DFT results

[PBE] 3C-silicon carbide(110) surface (space group F4̄3m, #216), H-terminated 15.4 Å slab: film thickness t between the outermost non-hydrogen atom centers = 13.90 angstrom, shortest distance between non-H atoms = 1.875 angstrom
[MACE-MPA-0 (machine-learned potential)] IrRhO₄ (space group Cmmm, #65): G_VRH = 73.41 GPa, E_Hill = 198.1 GPa, largest normal-mode wavenumber at the simulation cell's Brillouin-zone center = 630.7 1/cm, ν_H = 0.349, longitudinal acoustic velocity (polycrystalline average) = 5.931 km s⁻¹, S-wave velocity of the polycrystalline material = 2.855 km s⁻¹